Computed values

- methylated a-SiO$_2$ (SiOCH model) with 2.8 Si-CH$_3$ and 1.4 OH per nm², reaction O-H* + Ru(acac)3 → O-Ru(acac)2* + Hacac (Ru(acac)3 = tris(acetylacetonato)ruthenium) at a full inhibitor layer of (dimethylamino)trimethylsilane (bound by SiMe3(NMe2) + H* → SiC3H9* + C2H7N; 0.7 per nm²), 1.45 nm² slab cell, gas phase at 10 Pa: transition-state theory on rev-vdW-DF2//r²SCAN+rVV10 (remark: not checked against measurements; an unconfirmed saddle; crowded by its periodic images; one patch of a glass that a learned potential made; the separated products may be too high; the slab may have a lower form; with estimated vibrations) log10 of the net turnover frequency in s⁻¹ at 150 °C, neglecting competing reactions -16.2, log10 of the net turnover frequency in s⁻¹ at 250 °C, neglecting competing reactions -13.4, log10 of the net turnover frequency in s⁻¹ at 350 °C, neglecting competing reactions -11.8